At the rVV10 level, a nanosheet of rhombohedral LuOBr [R3̄m, no. 166] (2 layers) shows an electron band mass of 0.94 m0.
At the DFT-PBEsol level, rhombohedral ordered CdHf₀.₅Ti₀.₅O₃ [R3, no. 146] shows an electron band mass of 0.75 m0.
According to DFT (r2SCAN), Zn2Ge2Sb3P [C2] (remark: doubtful) has an electron band mass of 0.17 m0.
According to DFT (r2SCAN), monoclinic ordered Cu₂MgSi₀.₅Ge₀.₅Se₁.₅S₂.₅ [Cm, no. 8] has an electron band mass of 0.25 m0.
According to DFT (LDA), a nanosheet of hexagonal KPb₂C₂O₆F [P6₃/mmc, no. 194] (1 layer) has an electron band mass of 1.38 m0.
At the rVV10 level, a nanosheet of trigonal Mg₂Al₂Se₃Te₂ [P3̄m1, no. 164] (2 layers) shows an electron band mass of 0.28 m0.
According to r2SCAN+D3(BJ), rhombohedral U₂S₃OCl₄ [R3m, no. 160] (remark: doubtful) has an electron band mass of 5.24 m0.
At the r2SCAN+rVV10 level, Cs2IBr3F2 [I4mm] shows an electron band mass of 0.45 m0.
According to HLE17, tetragonal MgCuAgTiS₄ [I4̄, no. 82] has an electron band mass of 1.31 m0.
According to DFT (r2SCAN), monoclinic MgBeHg₄S₆ [Cm, no. 8] has an electron band mass of 0.15 m0.
At the DFT-PBEsol level, Ag2Al6AsP3Te4 [Fmm2] shows an electron band mass of 0.39 m0.
According to DFT-PBEsol, zinc-blende BeSe has an electron band mass of 0.34 m0.
According to TASK, monoclinic Al₆PAs₅ [C2, no. 5] has an electron band mass of 0.30 m0.
According to rVV10, a nanosheet of triclinic PdSe₆I₂ [P1̄, no. 2] (1 layer) (remark: doubtful: it relaxed to a cell whose proportions differ from the given one's by over 8%) has an electron band mass of 0.77 m0.
According to DFT-PBEsol, triclinic CuAuB₂S₄ [P1, no. 1] (remark: doubtful) has an electron band mass of 0.83 m0.
According to r2SCAN+D4, a sheet of In2Po5 [C2/m] (2 layers) has an electron band mass of 0.20 m0.